DFT results

* Fe3Ga2 (R-3m), (10-11) surface, 12.5 Å film: DFT-r2SCAN nearest-neighbor distance averaged over all atoms 2.460 Å, vertical distance between the film's topmost and bottommost nuclei 12.20 Å, closest atom–atom distance 2.383 Å
* Pd5Cu4 (I4/mmm), (110) surface, 17.0 Å film: DFT-r2SCAN nearest-neighbor distance averaged over all atoms 2.621 Å, vertical distance between the film's topmost and bottommost nuclei 15.26 Å, closest atom–atom distance 2.571 Å
* Ta2MoMn (P4/mmm), (110) surface, 6.6 Å film: DFT-r2SCAN nearest-neighbor distance averaged over all atoms 2.705 Å, vertical distance between the film's topmost and bottommost nuclei 4.469 Å, closest atom–atom distance 2.690 Å
* AsCuPdSbSr (P4/nmm, No. 129), (100) face, film 4.5 angstroms in thickness: DFT-r2SCAN nearest-neighbor distance averaged over all atoms 2.671 Å, vertical distance between the film's topmost and bottommost nuclei 2.748 Å, closest atom–atom distance 2.506 Å
* Ag$_3$Mg$_2$O$_6$Pt (C2/m, No. 12), (100) face, film 7.6 angstroms in thickness: DFT-r2SCAN nearest-neighbor distance averaged over all atoms 1.996 Å, vertical distance between the film's topmost and bottommost nuclei 6.152 Å, closest atom–atom distance 1.940 Å
* Au$_2$Ti (I4/mmm, No. 139), (101) face, film 12.7 angstroms in thickness: DFT-r2SCAN nearest-neighbor distance averaged over all atoms 2.737 Å, vertical distance between the film's topmost and bottommost nuclei 11.72 Å, closest atom–atom distance 2.657 Å
* Mo$_2$S$_{10}$Sn$_2$W (Cm, No. 8), 2D slab, layer count 1: HSE06+D3 nearest-neighbor distance averaged over all atoms 2.421 Å, separation of the outermost nuclei along the surface normal 3.122 Å, lattice parameter along the a axis 5.624 Å, lattice constant b 17.20 Å
* AlLa$_2$Pt (R3m, No. 160), (11$\bar{2}$0) face, film 6.8 angstroms in thickness: DFT-r2SCAN nearest-neighbor distance averaged over all atoms 2.796 Å, vertical distance between the film's topmost and bottommost nuclei 4.845 Å, closest atom–atom distance 2.444 Å
* BaFe$_2$Se$_4$ (I4/m, No. 87), (101) face, film 12.9 angstroms in thickness: DFT-r2SCAN (remark: not the ground state; doubtful) nearest-neighbor distance averaged over all atoms 2.375 Å, vertical distance between the film's topmost and bottommost nuclei 12.51 Å, closest atom–atom distance 2.167 Å
* In$_3$Ir$_2$, (0001)-oriented film, about 11 Å thick, with cadmium in place of the outermost indium: DFT-PBEsol nearest-neighbor distance averaged over all atoms 2.692 Å, separation of the outermost nuclei along the surface normal 9.395 Å, nearest-neighbor distance between a substituted site and the rest of the film 2.773 Å
* BrFr$_2$N$_2$ (C2/m, No. 12), (010) face, film 9.9 angstroms in thickness: DFT-r2SCAN nearest-neighbor distance averaged over all atoms 2.465 Å, vertical distance between the film's topmost and bottommost nuclei 7.602 Å, closest atom–atom distance 1.150 Å
* V$_9$W (P2$_1$/m, No. 11), (010) face, film 4.2 angstroms in thickness: DFT-r2SCAN nearest-neighbor distance averaged over all atoms 2.383 Å, vertical distance between the film's topmost and bottommost nuclei 2.067 Å, closest atom–atom distance 2.354 Å
* I$_5$In$_4$Rb, (100)-oriented film, approx. thickness: 11 Å, orientation: {310} (parent cubic basis), substitution: Au for outermost In: DFT-PBEsol nearest-neighbor distance averaged over all atoms 2.970 Å, separation of the outermost nuclei along the surface normal 9.361 Å, nearest-neighbor distance between a substituted site and the rest of the film 2.578 Å
* GaInS$_2$Se (Cm, No. 8), (010) face, film 7.6 angstroms in thickness: DFT-HSE06 nearest-neighbor distance averaged over all atoms 2.298 Å, vertical distance between the film's topmost and bottommost nuclei 7.822 Å, closest atom–atom distance 2.196 Å
* AsNTi$_2$ (R3m, No. 160), (11$\bar{2}$0) face, film 4.7 angstroms in thickness: DFT-r2SCAN nearest-neighbor distance averaged over all atoms 2.110 Å, vertical distance between the film's topmost and bottommost nuclei 4.055 Å, closest atom–atom distance 1.934 Å
* GaMgPd (Pnma, No. 62), (010) face, film 6.3 angstroms in thickness: DFT-r2SCAN nearest-neighbor distance averaged over all atoms 2.585 Å, vertical distance between the film's topmost and bottommost nuclei 4.257 Å, closest atom–atom distance 2.515 Å
* Ca2VO4, (010) film, about 14 Å thick (on the ordered crystal's own axes), with Mg for the outermost Ca: DFT-PBEsol nearest-neighbor distance averaged over all atoms 1.998 Å, separation of the outermost nuclei along the surface normal 12.12 Å, nearest-neighbor distance between a substituted site and the rest of the film 1.961 Å
* Au$_8$CuIn$_2$ (Immm, No. 71), (001) face, film 11.8 angstroms in thickness: DFT-r2SCAN nearest-neighbor distance averaged over all atoms 2.776 Å, vertical distance between the film's topmost and bottommost nuclei 10.04 Å, closest atom–atom distance 2.721 Å
* MnNb$_2$Pd (P4/mmm, No. 123), (110) face, film 8.1 angstroms in thickness: DFT-r2SCAN nearest-neighbor distance averaged over all atoms 2.570 Å, vertical distance between the film's topmost and bottommost nuclei 6.157 Å, closest atom–atom distance 2.482 Å
* Ge$_2$SnTe$_6$ (C2/c, No. 15), (110) face, film 8.7 angstroms in thickness: DFT-r2SCAN nearest-neighbor distance averaged over all atoms 2.630 Å, vertical distance between the film's topmost and bottommost nuclei 8.285 Å, closest atom–atom distance 2.500 Å
* ordered In$_{0.4}$Ga$_{0.6}$P$_{0.8}$As$_{0.2}$ (Imm2, No. 44), (100) face, film 8.0 angstroms in thickness: DFT-PBEsol nearest-neighbor distance averaged over all atoms 2.407 Å, vertical distance between the film's topmost and bottommost nuclei 6.816 Å, closest atom–atom distance 2.324 Å
* GaO$_2$V (R$\bar{3}$m, No. 166), (11$\bar{2}$0) face, film 5.5 angstroms in thickness: DFT-r2SCAN nearest-neighbor distance averaged over all atoms 1.933 Å, vertical distance between the film's topmost and bottommost nuclei 4.254 Å, closest atom–atom distance 1.786 Å
* Al$_3$Au$_2$Hf$_3$Ir (P$\bar{6}$2m, No. 189), (10$\bar{1}$0) face, film 11.6 angstroms in thickness: DFT-r2SCAN nearest-neighbor distance averaged over all atoms 2.599 Å, vertical distance between the film's topmost and bottommost nuclei 10.13 Å, closest atom–atom distance 2.531 Å
* Ba3Lu2O6 (I4/mmm), (101) surface, 4.2 Å film: DFT-HSE06 nearest-neighbor distance averaged over all atoms 2.232 Å, vertical distance between the film's topmost and bottommost nuclei 3.591 Å, closest atom–atom distance 2.040 Å
* Co$_2$Ni$_4$Pt (Imm2, No. 44), (100) face, film 5.1 angstroms in thickness: DFT-PBEsol nearest-neighbor distance averaged over all atoms 2.388 Å, vertical distance between the film's topmost and bottommost nuclei 3.821 Å, closest atom–atom distance 2.352 Å
* LaAuCu2 (R3m), (11-20) surface, 6.4 Å film: DFT-r2SCAN nearest-neighbor distance averaged over all atoms 2.630 Å, vertical distance between the film's topmost and bottommost nuclei 4.258 Å, closest atom–atom distance 2.423 Å
* CsLi$_2$Sb (Pmmn, No. 59), (100) face, film 9.5 angstroms in thickness: DFT-HSE06 nearest-neighbor distance averaged over all atoms 2.920 Å, vertical distance between the film's topmost and bottommost nuclei 7.736 Å, closest atom–atom distance 2.618 Å
* BiC$_2$SnY$_4$ (P$\bar{6}$m2, No. 187), (11$\bar{2}$0) face, film 9.0 angstroms in thickness: DFT-r2SCAN nearest-neighbor distance averaged over all atoms 2.543 Å, vertical distance between the film's topmost and bottommost nuclei 7.308 Å, closest atom–atom distance 2.299 Å
* Al$_2$Sn$_4$Sr$_3$ (C2/m, No. 12), (010) face, film 9.1 angstroms in thickness: DFT-r2SCAN nearest-neighbor distance averaged over all atoms 2.932 Å, vertical distance between the film's topmost and bottommost nuclei 7.339 Å, closest atom–atom distance 2.685 Å
* Co$_2$Ge$_3$, (010)-oriented film, about 10 Å thick, with silicon in place of the outermost germanium: DFT-PBEsol nearest-neighbor distance averaged over all atoms 2.241 Å, separation of the outermost nuclei along the surface normal 7.509 Å, nearest-neighbor distance between a substituted site and the rest of the film 2.199 Å
* ordered HgSe$_{0.5}$Te$_{0.5}$ (P$\bar{4}$m2, No. 115), (100) face, film 11.2 angstroms in thickness: DFT-r2SCAN nearest-neighbor distance averaged over all atoms 2.694 Å, vertical distance between the film's topmost and bottommost nuclei 9.587 Å, closest atom–atom distance 2.599 Å
* MgAg8In2 (C2/m), (100) surface, 7.2 Å film: DFT-r2SCAN nearest-neighbor distance averaged over all atoms 2.868 Å, vertical distance between the film's topmost and bottommost nuclei 6.439 Å, closest atom–atom distance 2.842 Å